Compound; Space group; Case; Theory; Remark; Result
amorphous In-Ga-Zn-O (In:Ga:Zn = 1:3:2); -; "O atom (bonded to 2 Ga and 1 Zn; 3.09 Å from the defect) at an O vacancy holding one H (charge -1; as H on metal; the missing O was bonded to 1 Ga and 3 Zn; nearest metals Ga at 1.6 Å, Zn at 1.6 Å, Ga at 2.0 Å, Ga at 3.2 Å and Ga at 3.3 Å)"; r²SCAN; "such values missed their lab check; a learned potential made the glass; it may ionize in a larger cell; metals trap two of the electrons, and in HSE06 such forms are almost never as stable as charge +1"; "¹⁷O C_Q 4.11 MHz; η (EFG) 0.45"
gas-phase reaction e + CClBr3 → CClBr2 + Br⁺ + 2e; -; -; PBE0-D3(BJ)//ωB97X-D3(BJ); -; 0 K thermochemical threshold energy 13.90 eV
amorphous TiO2 film surface with an areal OH density of 4.1/nm²; -; reaction SiMe3(NMe2) → SiMe3* + NMe2* (SiMe3(NMe2) = (dimethylamino)trimethylsilane), 1.46 nm² surface unit cell; HSE06-D3(BJ)//r2SCAN+rVV10; "r2SCAN+rVV10 missed its lab check on barriers; one patch of a glass that a learned potential made"; "activation energy from the adsorbed state 0.92 eV; TS energy relative to separated reactants -0.35 eV"
hydroxylated monoclinic ZrO2(-111), with 4.5 bridging OH per nm²; -; "reaction [C4H11O3P]* + Ru(tmm)(CO)3 → [C4H11O3P]Ru(tmm)(CO)2* + CO (Ru(tmm)(CO)3 = tricarbonyl(trimethylenemethane)ruthenium) at a full inhibitor layer of butylphosphonic acid (bound by BuPO3H2 + OH* → PC4H10O3* + H2O; 4.5 per nm²), less one molecule per cell,, 1.33 nm² cell"; HSE06-D3(BJ)//r2SCAN+rVV10; "not checked against measurements; the reference layer relaxed to a lower form"; "ΔE, separated reactants → adsorbed products 1.43 eV; E(separated products) − E(separated reactants) 1.68 eV"
monoclinic HfO2; P21/c; vacancy of Hf, charge +1, spin 1/2, about C1 symmetry, nucleus: O with 3 Hf at 2.10 to 2.22 Å and 1 O at 2.19 Å, with the most spin; HSE06; "a lower, rearranged state exists; the state is in doubt"; "isotropic ¹⁷O HFCC -39.0 MHz; electron–nuclear dipolar coupling constant T for ¹⁷O (A∥ = A_iso + 2T) -106 MHz; C_Q(¹⁷O) -10.9 MHz; quadrupole asymmetry parameter 0.09; integrated spin magnetization in the atom's Voronoi volume 0.671 electrons; s-orbital spin population in the atom's PAW sphere 0.010 electrons"
gaseous ZrI2⁻; -; doublet, anion of: zirconium diiodide; ωB97M-V//ωB97X-D3(BJ); a ground state's spin is unsure; ΔE_el(doublet → quartet) 0.22 eV
reaction Ru(cyclo[CCHCHCHCHCH])(chd)* → Ru(chd)* + cyclo[CCHCHCHCHCH]* on Ru/Si-terminated CsCl-type RuSi(110); -; chd: 1,3-cyclohexadiene; RPBE//rev-vdW-DF2; -; activation barrier relative to the adsorbed reactant 0.56 eV
amorphous Ta2O5 with 4.7 OH per nm², carrying the product of O-H* + MoF6 → O-MoF5* + HF; -; H2 adsorbed, 1.27 nm² cell; ωB97M-V//r2SCAN+rVV10; "not checked against measurements; one patch of a glass that a learned potential made; the precursor's own reaction is doubtful; the slab has a lower form"; E_ads of the molecule (negative = bound) -0.09 eV